DFT results

Y₅CSe₄ in I4/m was studied in r²SCAN, where its unscreened plasma energy of free electrons equals 4.40 eV, its least unscreened plasma energy over polarisations equals 4.13 eV, its lowest plasmon equals 1.90 eV, its width of clear window above plasmon equals 0.00 eV, its sunlight absorbed by an opaque piece equals 56 % and its daylight through a 10 nm film equals 77 %.

Within r²SCAN, Mg2Hf2Zr in I4/mmm is found to have a unscreened plasma energy of free electrons of 3.76 eV, a least unscreened plasma energy over polarisations of 2.14 eV, a lowest plasmon of 14.65 eV, a plasmonic quality −ε1/ε2 at 633 nm of 0.37, a sunlight absorbed by an opaque piece of 36 % and a daylight through a 10 nm film of 21 %.

BaCaAuSi3 in Fmmm was studied in r²SCAN, where its unscreened plasma energy of free electrons equals 1.74 eV, its least unscreened plasma energy over polarisations equals 1.40 eV, its lowest plasmon equals 12.36 eV, its sunlight absorbed by an opaque piece equals 58 %, its daylight through a 10 nm film equals 26 % and its width of hyperbolic range equals 0.00 eV.

Cu₃SiS₄ in Pmn2₁ was studied in r²SCAN, where its unscreened plasma energy of free electrons equals 2.18 eV, its least unscreened plasma energy over polarisations equals 1.87 eV, its lowest plasmon equals 1.20 eV, its width of clear window above plasmon equals 2.16 eV, its sunlight absorbed by an opaque piece equals 73 % and its daylight through a 10 nm film equals 86 %.

GaCuMg₆ in I4/mmm was studied in r²SCAN, where its unscreened plasma energy of free electrons equals 7.21 eV, its least unscreened plasma energy over polarisations equals 7.06 eV, its lowest plasmon equals 11.85 eV, its plasmonic quality −ε1/ε2 at 633 nm equals 2.1, its sunlight absorbed by an opaque piece equals 14 % and its daylight through a 10 nm film equals 19 %.

Pd₉Zr₅P₇ in Amm2 was studied in r²SCAN, where its unscreened plasma energy of free electrons equals 1.44 eV, its least unscreened plasma energy over polarisations equals 1.10 eV, its lowest plasmon equals 19.03 eV, its sunlight absorbed by an opaque piece equals 49 %, its daylight through a 10 nm film equals 27 % and its width of hyperbolic range equals 0.00 eV.

PtRu₂Zr₃ in P4/mmm was studied in r²SCAN, where its unscreened plasma energy of free electrons equals 5.01 eV, its least unscreened plasma energy over polarisations equals 4.69 eV, its lowest plasmon equals 11.95 eV, its plasmonic quality −ε1/ε2 at 633 nm equals 0.01, its sunlight absorbed by an opaque piece equals 41 % and its daylight through a 10 nm film equals 28 %.

SnAu₆Ag in P-6m2 was studied in r²SCAN, where its unscreened plasma energy of free electrons equals 6.32 eV, its least unscreened plasma energy over polarisations equals 5.95 eV, its plasmonic quality −ε1/ε2 at 633 nm equals 1.3, its sunlight absorbed by an opaque piece equals 24 %, its daylight through a 10 nm film equals 33 % and its width of hyperbolic range equals 0.00 eV.